formula & space group & case & functional & remark & top optical phonon [cm-1] \\
\hline
cubic ZnCd$_3$S$_4$ & P$\bar{4}$3m & (001) biaxial strain, ε = +0.5% & PET-OMat-S (machine-learned potential) & without LO-TO splitting & 280 \\
B1 zirconium(III) nitride & - & (001) biaxial strain, ε = -1.5% & RPBE & without LO-TO splitting & 505 \\
orthorhombic Au$_2$CsCl$_3$ & Cmcm & - & PET-OMat-S (machine-learned potential) & without LO-TO splitting & 289 \\
cubic AlGa$_3$N$_4$ & P$\bar{4}$3m & (001) biaxial strain, ε = +1.6% & PET-MAD-S 1.6+D3(BJ) (machine-learned potential) & without LO-TO splitting & 707 \\